Within rVV10, Th₃Te₃H₃IBr₂ (Cm, #8) (constrained to the Th₃Se₃H₃IBr₂ lattice) is found to have a calculated energy band gap of 1.70 eV.
ZnPd₂Ta₃ (P4mm, #99) was studied in r2SCAN+D3(BJ), where its calculated energy band gap equals 0.00 eV.
Within HISS, magnesium indium selenide (I-42m, #121) (ε_biax = +1.6% in the (110) plane, all other strains zero) is found to have a calculated energy band gap of 2.35 eV.
Within hybrid DFT (HSE06), W₃Mo₂Ta (P4/mmm, #123) (constrained to the TaNb₂W₃ lattice) is found to have a calculated energy band gap of 0.00 eV.